fcc aluminum (311), 8.5 Å slab
functional: WC
workfunction: 4.19 eV
lab value: Al (Fm-3m): work function 4.28 eV (clean metal electrode)

AlIn (space group P4/mmm), (101) surface, 5.1 Å film
functional: PBE
workfunction: 4.13 eV